gaseous MoO(CH3S)Cl3 by ωB97X-D3(BJ) => dipole moment 4.06 D
excess Ta atom dissolved in fluorosilicate glass (SiOF) at 7% F, charge +1, Fermi level at mid-gap, mean over cells' lowest sites by DD-PBE0 on r²SCAN geometries (remark: not checked against measurements; the glass is a bond-switching model) => solution energy (against a free Ta atom) -3.58 eV
gaseous Pt(OH)2, name: dihydroxoplatinum by G0W0@ωB97X-D3(BJ)//ωB97X-D3(BJ) (remark: not checked against measurements; a ground state's spin is unsure) => binding energy of occupied level 7 (counted from the highest, with levels of like energy grouped) 11.4 eV, binding energy of occupied level 8 (counted from the highest, with levels of like energy grouped) 11.8 eV, binding energy of occupied level 9 (counted from the highest, with levels of like energy grouped) 12.5 eV, binding energy of occupied level 10 (counted from the highest, with levels of like energy grouped) 12.8 eV, binding energy of occupied level 11 (counted from the highest, with levels of like energy grouped) 13.6 eV, binding energy of occupied level 12 (counted from the highest, with levels of like energy grouped) 14.5 eV
α-quartz SiO₂, Hf_Si-N_O complex, charge +1, spin 1, about C1 symmetry, nucleus: O with 1 Si at 1.62 Å and 1 Hf at 1.91 Å, 2.73 Å from the atom with the most spin by r²SCAN on HSE06 geometries => quadrupole coupling eQVzz/h of ¹⁷O -2.39 MHz, net spin on the atom (in its Voronoi cell) 0.046 electrons
ZnInGaO₄ (R3m), Pt_Ga, ordered model, neutral, 1 unpaired electron, averaged over directions by r²SCAN + T-matrix and Boltzmann transport (remark: this method missed its lab check; leaves out scattering by the defect's spin or reorientation; the real, disordered material conducts heat much less well) => threshold defect concentration (lowering the lattice thermal conductivity at 300 K by 10%) 1.2e+19 cm⁻³, threshold defect concentration (lowering the lattice thermal conductivity at 300 K by 50%) 2.7e+20 cm⁻³
HfZrO₄ (Pc), Sc_Hf-Y_Hf complex, polar orthorhombic phase, Hf and Zr in alternate (001) planes, charge -1, spin 1/2, about C1 symmetry, nucleus: O with 2 Hf at 2.05 to 2.13 Å and 1 Zr at 2.17 Å, 4.96 Å from the atom with the most spin by HSE06 (remark: this charge is never the stable one) => principal ¹⁷O hyperfine value (smallest in size) 0.31 MHz, principal ¹⁷O hyperfine value (middle in size) 0.46 MHz, principal ¹⁷O hyperfine value (largest in size) -12.5 MHz, core-polarization part of the isotropic ¹⁷O hyperfine coupling 3.54 MHz
TiN(100) (clean surface), surface Ti atom (bonded to 5 N, and to Ga of the adsorbate; 0.1 Å below the adsorbate-free surface's top heavy atom) beside intact adsorbed GaCl3, coverage 0.86 per nm² by r²SCAN ΔSCF on r²SCAN+rVV10 geometries (remark: its lab check passed, but had no case like this; partly dissociated, with a bond stretched by over 18%; its calibration, in a metal, may not carry over; at best metastable, as a reacted form is lower) => core-level Ti 2p3/2 binding energy (from the Fermi level, calibrated to one measured line) 454.87 eV
interfacial Ru at coincident Mo(110)/w-AlN(000-1) (N-terminated), one solute atom per 0.84 nm², matched at 6:5 surface cells, rotated by 19.5°, AlN strained by 1.4% and -0.6% by r2SCAN (remark: this method missed its lab check; an idealized interface, with no sites tried inside the AlN; includes a transfer of charge that parted faces wouldn't have) => Rice-Wang change in the work of separation per solute atom (negative if embrittling) (solute on the AlN fracture surface) 0.45 eV, change in the work of separation per area (solute on the AlN fracture surface) 0.09 J/m²